First-principles data

crystal & case & functional & remark & result \\
\hline
bare TiN(100) & MoO2Cl2 adsorbed on a full inhibitor layer of pivalic acid (bound by tBuCOOH → C5H9O2* + ½ H2; 3.9 per nm²), less one molecule per cell,, 1.78 nm² cell & r2SCAN+rVV10 & it binds more strongly between the inhibitors; the adsorbed precursor is ionized, so this holds only at about one per cell & shortest distance from the molecule's O to an inhibitor's H 2.34 Å; height of the precursor's Mo above the undisturbed layer's top heavy atom 1.9 Å; net Bader charge of the adsorbed molecule -0.49 e \\
TiCl₄ on a Ge(100)-(2×1) slab whose dimers each hold one OH and one H, with all OH on the same side of the row & coverage 0.78 per nm², intact & HSE06-D3//r2SCAN+rVV10 & not checked against measurements & adsorption energy (negative if bound) -1.28 eV \\